Within DFT-PBE, hexagonal Nb$_3$CN$_2$ in #187 (biaxial ε$_∥$ = -3%, (0001) plane) is found to have a length of lattice vector a of 2.901 Å, a cell parameter along the c axis of 8.699 Å, a ρ$_{calc}$ of 8.346 g/cm^3, a ⟨d$_{NN}$⟩ of 2.203 Å, a shortest center-to-vertex distance in the C coordination polyhedron of 2.208 Å and a largest C–ligand distance in the first coordination shell of 2.208 Å.
A sheet of Bi2S3 (+6% uniaxial strain along a shortest lattice vector, other dimensions held) was studied in DFT-PBE, where its total energy per atom referenced to zero strain equals 21.33 meV/atom and its 2D uniaxial stress σ (positive in tension) equals 3.909 N/m.
TiCl4 in P2/c was studied in GLLB-SC, where its calculated energy gap equals 3.97 eV.
Within r²SCAN+rVV10, cubic W$_3$GaN in #221 is found to have a DOS within ~0.2 eV of E$_F$ of 0.480 states/eV per atom.